{"formula": "monoclinic HfO2", "case": "S_O center, charge 0, at a 3-fold site of O, C1 symmetry", "xc": "DFT (r2SCAN)", "mean distance from S to 2 Hf neighbours (for the defect's S) [Å]": 2.365, "net spin moment [μB]": 0}
{"formula": "a free-standing (110) film of 6 cation layers cut from tetragonal (P42/nmc) ZrO2", "case": "indexed on a 3.6 × 3.6 × 5.2 Å cell, with 1 × (O added as a peroxide) on each face per 26 Å² cell", "xc": "HSE06 on r2SCAN+rVV10 geometries", "remark": "not checked against measurements; it may have no barrier to the lower form; only metastable", "surface energy (mean of both faces, relative to the crystal and free O2 at 0 K) [J/m²]": 1.80, "energy relative to the bulk monoclinic (P21/c) phase and free O2 at 0 K [meV per cation]": 591.0, "energy change from the bare film (per O added as a peroxide, taking up O2, negative if favorable) [eV]": 0.028, "magnitude of the difference between its faces' vacuum levels [eV]": 0.00, "change in ionisation energy from the bare film (from the bulk band edge, mean of both faces) [eV]": 0.01}
{"formula": "cleavage of the Sn–O bond by HCl in water for the Sn(OH)3-OSn(OH)3 cluster model of SnO2", "case": "3 further explicit waters, etchant at 1 mol/L, its parts already together, a path on which the metal first binds the new group", "xc": "PBE0-D3(BJ)/SMD//B3LYP-D4", "remark": "this method missed its lab check; the metal has fewer neighbors than in many solids, so may react far more easily than its film; the metal may hold too few waters; ωB97M-V's barriers on metals are below measured ones; forms with a further bridge, which can be much lower, were left out", "Gibbs energy barrier at 25 °C (largest rise from the reactants or any minimum reached first) [kJ/mol]": 42.4, "log10 of the Eyring rate per bond in s⁻¹ (25 °C, 1 mol/L of preassociated etchant)": 5.4}
{"formula": "amorphous InGaZnO4 with 6.9 OH per nm²", "case": "surface O atom (bonded to H and Ga, and to Ta of the adsorbate; donating an H bond to O; 0.5 Å below the adsorbate-free surface's top heavy atom) beside intact adsorbed Ta(NMe2)5, coverage 0.86 per nm²", "xc": "r2SCAN on r2SCAN+rVV10 geometries", "remark": "one small patch, and a learned potential made the glass; the surface is metastable, as it has a lower form; at best metastable, as a reacted form is lower", "Bader charge of O (ground state) [e]": -1.28, "Bader charge of O (with the core hole, counting its charge) [e]": -0.88}
{"formula": "gas-phase reaction Al(C2H5)2Cl → Al(C2H5)2 + Cl", "xc": "optB88-vdW//PBE0-D3(BJ)", "remark": "not checked against measurements", "reaction enthalpy at 298 K [kJ/mol]": 492.3}
{"formula": "an N vacancy near the interface of Si3N4 on the polar faces of GaN", "case": "5.5 Å into the amorphous Si3N4 from interface 1, the Ga face, (0001), of GaN against Si3N4, at a site bonded to 3 Si, Fermi level at the VBM of GaN, against N2 molecules", "xc": "HISS", "remark": "one site in one model; the defect moves or rebonds away from this site; not checked against measurements", "formation energy (charge 0) [eV]": 3.21}
{"formula": "Ga-substitutional Cd in freestanding ML GaS", "xc": "r2SCAN+rVV10", "remark": "not checked against measurements", "formation energy when neutral (from hcp Cd and solid Ga) [eV]": 1.48}
{"formula": "a-Al2O3 (7.2 OH/nm²)", "case": "surface O atom (bonded to 3 Al, and to Zr of the adsorbate; 1.8 Å below the adsorbate-free surface's top heavy atom) beside intact adsorbed ZrCl4, coverage 0.90 per nm²", "xc": "r2SCAN+rVV10", "remark": "one small patch, and a learned potential made the glass; the surface is metastable, as it has a lower form; a bond of the surface opens", "shortest bond length O-Al [Å]": 1.85, "longest bond length O-Al [Å]": 1.96, "bond length O-Zr (to the adsorbate) [Å]": 2.38}
{"formula": "bare Ru(0001) versus amorphous HfO2 with 6.7 OH per nm²", "case": "initial uptake of tetrakis(tert-butoxo)hafnium after the inhibitor bis(dimethylamino)dimethylsilane (100 Pa; a layer with a one-molecule gap in each cell wherever it stays), precursor at 10 Pa", "xc": "transition-state theory on optB88-vdW//r2SCAN+rVV10 (no better than guessing on published processes)", "remark": "r2SCAN+rVV10 missed its lab check on sticking probabilities; first steps on ideal surfaces, not a film's selectivity; one patch of a glass that a learned potential made; this approach missed its lab check on selectivity; uptake on HfO2 is rough; uptake on Ru(0001) may be too high", "log10 of the uptake rate on Ru(0001) over that on HfO2 (150 °C)": 0.0, "log10 of the uptake rate on Ru(0001) over that on HfO2 (250 °C)": -0.7, "log10 of the uptake rate on Ru(0001) over that on HfO2 (350 °C)": -1.1}
{"formula": "ionization of [Ru(H2O)6]²⁺ in water to H⁺ and the conjugate base [Ru(OH)(H2O)5]⁺", "xc": "ωB97M-V/SMD//B3LYP-D4 with 12 explicit outer waters plus a DLPNO-CCSD(T) correction found without them", "remark": "the same calculation in ωB97M-V/SMD missed its lab check; the method's mean absolute error on like measurements is 1.9 log units; a structure keeps a stray imaginary mode", "pKa at 25 °C": 8.4}
{"formula": "the reaction ZnBr* + H* → Zn* + HBr* on W(110)", "xc": "rev-vdW-DF2", "remark": "this method puts whole depositions too far uphill", "reaction energy (each species adsorbed separately) [eV]": 1.98}
{"formula": "amorphous SiO2 with 4.1 OH per nm²", "case": "reaction O-H* + SiH2(NEt2)2 → O-SiH2(NEt2)* + HNEt2 (first ligand exchange), 1.45 nm² cell", "xc": "r2SCAN+rVV10", "remark": "this method missed its lab check on barriers; a higher saddle may lie on the way; one patch of a glass that a learned potential made; the by-product is still bonded", "reverse barrier (from the adsorbed products) [eV]": 0.17}
{"formula": "the gas-phase dissociative ionization e⁻ + P(OH) → P⁺ + OH + 2 e⁻", "xc": "r2SCAN-D4//ωB97X-D3(BJ)", "remark": "not checked against measurements", "thermochemical threshold energy at 0 K [eV]": 14.38}
{"formula": "N at the Σ5 (001) twist grain boundary in fcc Rh", "case": "one solute atom per 0.72 nm²", "xc": "RPBE", "remark": "the same calculation in r2SCAN missed its lab check", "segregation energy from an interstitial site in bulk Rh (negative if bound) (most stable site) [eV]": -0.71}
{"formula": "bare Ru(0001)", "case": "surface Ru atom (bonded to 9 Ru, and to O of the adsorbate; 0.1 Å above the adsorbate-free surface's top heavy atom; one of 3 alike) beside the adsorbed product of the step OMe* → O* + CH3* (earlier: OMe is adsorbed alone), coverage 0.99 per nm²", "xc": "PBEsol ΔSCF on r2SCAN+rVV10 geometries", "remark": "the product may have lower forms", "core-level Ru 3d5/2 binding energy (from the Fermi level, calibrated to one measured line) [eV]": 279.98, "core-level Ru 3d5/2 binding-energy shift (relative to the substrate's own line) [eV]": -0.02}
{"formula": "a-In–Ga–Zn–O with cation ratio In:Ga:Zn = 2:1:1", "case": "Zn atom (bonded to 5 O; 3.57 Å from the defect) at interstitial H (charge -1; as H on metal; nearest metals In at 1.8 Å, In at 2.3 Å, Zn at 2.4 Å, Zn at 3.0 Å and Zn at 3.1 Å)", "xc": "DFT (r2SCAN)", "remark": "such values missed their lab check; a learned potential made the glass; usually not the lowest form at this charge", "quadrupole coupling C_Q of ⁶⁷Zn [MHz]": -25.7, "field-gradient asymmetry η": 0.32}